{"formula": "Sr₂PdCd", "sg": "No. 123", "xc": "AM05", "density of states within about 0.2 eV of the Fermi level [states/eV per atom]": 0.590}
{"formula": "MnCo₄Al₅", "sg": "No. 123", "xc": "AM05", "density of states within about 0.2 eV of the Fermi level [states/eV per atom]": 0.479, "spin polarisation near the Fermi level [%]": -17.54, "largest spin moment on one atom [μB]": 1.902}